Calculated properties

crystal	symmetry	functional	remark	result	measured
alpha-Mn2GeO4	-	r2SCAN+U	-	largest local moment 4.27 Bohr magnetons; volume magnetization μ_0M 0.00 T; energy of the lowest non-ferromagnetic order relative to the ferromagnetic state -21.3 meV per magnetic atom	-
RbV2HTe2	No. 123	r2SCAN+rVV10	-	largest local moment 1.83 Bohr magnetons; volume magnetization μ_0M 0.00 T; energy of the lowest non-ferromagnetic order relative to the ferromagnetic state -321.7 meV per magnetic atom	-
U2O5(OH)	No. 12	r2SCAN+U	-	largest local moment 0.82 Bohr magnetons; volume magnetization μ_0M 0.00 T; energy of the lowest non-ferromagnetic order relative to the ferromagnetic state -1 meV per magnetic atom	-
CoPt3	No. 194	DFT (PBE)	-	largest local moment 2.04 Bohr magnetons; volume magnetization μ_0M 0.60 T; magnitude of the spin polarization at the Fermi level 42 %; energy of the lowest non-ferromagnetic order relative to the ferromagnetic state 50 meV per magnetic atom	CoPt3 (L1_2 ordered, Pm-3m): ordered moment = 1.64 μB (for Co, bulk, chemically ordered, polarized neutron scattering); CoPt3 (Pm-3m): saturation magnetisation = 0.377 T
Na2OsVO6	No. 146	r2SCAN+U	the magnetic order is undecided	largest local moment 1.20 Bohr magnetons; volume magnetization μ_0M 0.29 T; energy of the lowest non-ferromagnetic order relative to the ferromagnetic state 0.0 meV per magnetic atom	-
MgMnF4	I41md	r2SCAN+U+rVV10	-	largest local moment 4.20 Bohr magnetons; volume magnetization μ_0M 0.00 T; energy of the lowest non-ferromagnetic order relative to the ferromagnetic state -10 meV per magnetic atom	-
RbFeIO6	No. 5	r2SCAN+U	the magnetic order is undecided	largest local moment 3.43 Bohr magnetons; volume magnetization μ_0M 0.32 T; energy of the lowest non-ferromagnetic order relative to the ferromagnetic state 0.0 meV per magnetic atom	-
NaMn4AsS3	No. 99	r2SCAN meta-GGA	-	largest local moment 3.97 Bohr magnetons; volume magnetization μ_0M 0.00 T; energy of the lowest non-ferromagnetic order relative to the ferromagnetic state -413 meV per magnetic atom	-
NaRhF6	No. 119	HSE06 hybrid DFT	-	largest local moment 1.05 Bohr magnetons; volume magnetization μ_0M 0.00 T; energy of the lowest non-ferromagnetic order relative to the ferromagnetic state -3 meV per magnetic atom	-
FeMoO4	No. 2	r2SCAN+U	-	largest local moment 3.98 Bohr magnetons; volume magnetization μ_0M 0.00 T; energy of the lowest non-ferromagnetic order relative to the ferromagnetic state -61 meV per magnetic atom	-
Cs3Zr2Cl9	No. 166	r2SCAN+rVV10	the magnetic order is undecided	largest local moment 0.52 Bohr magnetons; volume magnetization μ_0M 0.03 T	-
ZnCoW2O8	No. 3	r2SCAN+U	-	largest local moment 2.61 Bohr magnetons; volume magnetization μ_0M 0.00 T; energy of the lowest non-ferromagnetic order relative to the ferromagnetic state -2 meV per magnetic atom	-